Calculated properties

Within LDA, the (11-20) surface of MgHgTe2 in #160 (9.2 Å film) (remark: doubtful: it includes the strain energy of another functional's geometry) is found to have a surface energy σ of 0.3 J/m2.